| crystal | space group | system | functional | remark | result |
|---|---|---|---|---|---|
| Ca2Ir2GeSi | P4mm | neutral Ir-on-Ge antisite, 24-atom cell, from the pure elements | OFR2 | doubtful: it includes the strain energy of another functional's geometry | E_f 1.68 eV |
| BaSrCdAs2 | Cmc21 | (100) surface, 9.0 Å film | HSE | - | calculated energy gap 1.09 eV |
| tetragonal CrPd₄ | I4/m | - | r²SCAN | not the ground state | length of lattice vector a 6.153 Å; c-axis lattice parameter 3.918 Å; volumetric mass density 10.70 g/cm^3; average nearest-neighbor distance ⟨d_NN⟩ 2.741 Å; average distance between Pd and its 12 nearest neighbours 2.759 Å |
| cubic CuBC₄N₄ (copper(I) tetracyanoborate) | P4̄3m | Br_N, 1 in 16 | r²SCAN+rVV10 | doubtful: the cell isn't fully relaxed | substitutional energy 3.24 eV |